formula  symmetry  theory  lattice constant a [Å]  c-axis lattice parameter [Å]
Mn<sub>3</sub>Ag<sub>2</sub>Y<sub>2</sub>O<sub>10</sub>  I4/mmm  PBE+U  3.741  28.40